Calculated properties

At the DFT (LDA) level, NaLiSnO3 (C2) (remark: doubtful: the cell and its end members may not have kept one structure) shows an energy of mixing from Na2SnO3 and Li2SnO3 in the C2/c structure of 38.58 meV/atom.